First-principles data

Formula & Space group & Case & Method & Result \\
\hline
TaRhCu4 & F-43m & Pd substituting for Cu, 25% Pd & HSE03 & electronic density of states near the Fermi level (within about 0.4 eV) 0.460 states/eV per atom \\
Mg2RuSn & P63/mmc & (11-20) surface, 9.1 Å film & hybrid DFT (HSE06) & computed energy band gap 0.0 eV \\
MoZrO$_{4}$ & I4$_{1}$/amd, tetragonal & - & TM & CBM effective mass 0.87 m_0 \\
Au$_{3}$Pd$_{3}$Mg & P6$_{3}$/m, hexagonal & - & PET-OMat-S (machine-learned potential) & ΔH$_{f}$ -0.3 eV/atom \\